Calculated properties

| crystal | system | functional | k_stretch(B–O) for the O closest to B among those adjacent to it or to its initial site [eV/Å²] | B–O stretching force constant for the 2nd nearest O atom among the neighbors of B and of its initial site [eV/Å²] |
|---|---|---|---|---|
| baddeleyite (ZrO₂) | substitutional B impurity at the Zr site (B_{Zr}), q = -1, B displaced from the lattice site on relaxation, similar to a vacancy–interstitial complex | HSE06 | 26.3 | 23.7 |